{"formula": "Hf3RhCoCuAl3", "sg": "P-6", "case": "Co_Al× center, 27-atom cell, from the pure elements", "xc": "r2SCAN", "remark": "doubtful: the cells may be in different spin or electronic states, so their differences needn't come from the stated change", "defect formation enthalpy ΔH_f [eV]": 1.1}
{"formula": "Ti2Ge", "sg": "P4/nmm", "case": "V_Ti× center (8-fold site), 24-atom cell, Ti-rich", "xc": "HSE06", "remark": "doubtful: it includes the strain energy of another functional's geometry", "defect formation enthalpy ΔH_f [eV]": 1.4}
{"formula": "YZn2Al2", "sg": "I4/mmm", "case": "Ne_i× center, 25-atom cell, from the pure elements", "xc": "PET-OMat-S (machine-learned potential)", "defect formation enthalpy ΔH_f [eV]": 3.0}
{"formula": "TiPt2S2Se4", "sg": "P-3m1", "case": "Se_S× center, 36-atom cell, from the pure elements", "xc": "rMS-RPBEl", "remark": "doubtful: it includes the strain energy of another functional's geometry", "defect formation enthalpy ΔH_f [eV]": 0.2}
{"formula": "BaMg4Ge3", "sg": "P4/mmm", "case": "V_Ge× center (5-fold site), 32-atom cell, from the pure elements", "xc": "optB86b-vdW", "remark": "doubtful: it includes the strain energy of another functional's geometry", "defect formation enthalpy ΔH_f [eV]": 1.9}
{"formula": "LaAg3Sb2", "sg": "P-3m1", "case": "neutral La interstitial, 36-atom cell, from the pure elements", "xc": "r2SCAN", "defect formation enthalpy ΔH_f [eV]": 3.4}
{"formula": "Zr4InC2Se", "sg": "P-6m2", "case": "neutral In vacancy, 32-atom cell, from the pure elements", "xc": "LDA", "remark": "doubtful: it includes the strain energy of another functional's geometry", "defect formation enthalpy ΔH_f [eV]": 3.0}
{"formula": "Sr4RuFeO8", "sg": "Cmmm", "case": "Sr_i× center, 28-atom cell, from the pure elements", "xc": "PBEsol", "remark": "doubtful", "defect formation enthalpy ΔH_f [eV]": 1.7}
{"formula": "MnFe6Ga6", "sg": "Immm", "case": "Mn_Ga× center (6-fold site), 26-atom cell, from the pure elements", "xc": "PET-OMat-S (machine-learned potential)", "defect formation enthalpy ΔH_f [eV]": 0.8}
{"formula": "MgCe2Si2", "sg": "P4/mbm", "case": "neutral Mg vacancy, 30-atom cell, from the pure elements", "xc": "PBEsol", "defect formation enthalpy ΔH_f [eV]": 1.8}
{"formula": "Rb2KNbO4", "sg": "I-42m", "case": "O_i× center, 32-atom cell, from the pure elements", "xc": "HSE06", "remark": "doubtful: it includes the strain energy of another functional's geometry", "defect formation enthalpy ΔH_f [eV]": 0.4}
{"formula": "K3YCl6", "sg": "R-3", "case": "Ne_i× center, 30-atom cell, from the pure elements", "xc": "PBEsol", "remark": "doubtful: the cell, or its vacuum, may be too small for this result", "defect formation enthalpy ΔH_f [eV]": 0.2}
{"formula": "Ga2AlN2As", "sg": "Pm", "case": "V_N× center (site 2 of 4), 24-atom cell, from the pure elements", "xc": "HSE06", "remark": "doubtful: it includes the strain energy of another functional's geometry", "defect formation enthalpy ΔH_f [eV]": 2.1}
{"formula": "Mo3VS6Se2", "sg": "Cm", "case": "v_Se× center (site 2 of 2), 24-atom cell, from the pure elements", "xc": "LDA", "remark": "doubtful: it includes the strain energy of another functional's geometry", "defect formation enthalpy ΔH_f [eV]": 3.1}
{"formula": "CaMn2NAs", "sg": "Cmcm", "case": "V_N× center, 30-atom cell, from the pure elements", "xc": "r2SCAN", "defect formation enthalpy ΔH_f [eV]": 3.1}
{"formula": "Sn2GeSi", "sg": "Cm", "case": "V_Sn× center (next to 3 Ge and 1 Sn), 24-atom cell, from the pure elements", "xc": "PBEsol", "defect formation enthalpy ΔH_f [eV]": 2.2}
{"formula": "CaMgGe", "sg": "P4/nmm", "case": "neutral Mg vacancy, 48-atom cell, from the pure elements", "xc": "LDA", "remark": "doubtful: it includes the strain energy of another functional's geometry", "defect formation enthalpy ΔH_f [eV]": 1.5}
{"formula": "Zr5Si3N", "sg": "P-31m", "case": "neutral N vacancy, 54-atom cell, from the pure elements", "xc": "HSE06", "remark": "doubtful: it includes the strain energy of another functional's geometry", "defect formation enthalpy ΔH_f [eV]": 3.0}
{"formula": "Ca2NCl", "sg": "P63/mmc", "case": "neutral Cl-on-N antisite, 32-atom cell, from the pure elements", "xc": "LDA", "remark": "doubtful: it includes the strain energy of another functional's geometry", "defect formation enthalpy ΔH_f [eV]": 1.0}
{"formula": "In5GaP4As2", "sg": "P3m1", "case": "neutral As-on-P antisite (site 2 of 4), 36-atom cell, from the pure elements", "xc": "PET-OMat-S (machine-learned potential)", "defect formation enthalpy ΔH_f [eV]": 0.0}
{"formula": "Mg4Pt2PdAu", "sg": "R-3m", "case": "neutral Mg vacancy (14-fold site), 32-atom cell, from the pure elements", "xc": "HSE06", "remark": "doubtful: it includes the strain energy of another functional's geometry", "defect formation enthalpy ΔH_f [eV]": 2.7}
{"formula": "Ca4Pd2Au", "sg": "R-3m", "case": "V_Pd× center, 28-atom cell, from the pure elements", "xc": "WC", "remark": "doubtful: it includes the strain energy of another functional's geometry", "defect formation enthalpy ΔH_f [eV]": 1.8}
{"formula": "Ni3Au2CuSn6", "sg": "P-31m", "case": "Ni_Au× center, 36-atom cell, from the pure elements", "xc": "r2SCAN", "defect formation enthalpy ΔH_f [eV]": 0.1}
{"formula": "Mg5AuZn2", "sg": "Fmmm", "case": "Au_i× center, 32-atom cell, from the pure elements", "xc": "MS-PBEl", "remark": "doubtful: it includes the strain energy of another functional's geometry", "defect formation enthalpy ΔH_f [eV]": 0.2}